DFT results

[r2SCAN] Zr8N5 (P-4m2), (0 0 1) facet: γ_surf = 1.66 J/m2
[the study of doping limits (r2SCAN, against HSE06's band edges)] rutile TiO2 (P42/mnm): n-type pinning energy below the CBM = -0.349 eV, lowest Fermi level attainable by p-type doping, referenced to the VBM = 1.24 eV